Within transition-state theory on r2SCAN+rVV10 (no better than guessing on published processes), the initial uptake of tetrakis(dimethylamido)hafnium after the inhibitor methanesulfonic acid (100 Pa; a layer with a one-molecule gap in each cell wherever it stays) on bare W(110) versus amorphous HfO2 with 6.7 OH per nm² (precursor at 10 Pa) (remark: this method missed its lab check on sticking probabilities; first steps on ideal surfaces, not a film's selectivity; one patch of a glass that a learned potential made; the limits are for a further step that takes 1 s or no time; this approach missed its lab check on selectivity; uptake on HfO2 is rough; uptake on W(110) is rough) is found to have a lower bound on the base-10 logarithm of the uptake rate on W(110) relative to HfO₂ at 150 °C of -29.7, a lower bound on the base-10 logarithm of the uptake rate on W(110) relative to HfO₂ at 250 °C of -27.5, an upper bound of log_10(r_W(110)/r_HfO₂), r = uptake rate, at 150 °C of -13.2 and an upper bound of log_10(r_W(110)/r_HfO₂), r = uptake rate, at 250 °C of -10.6.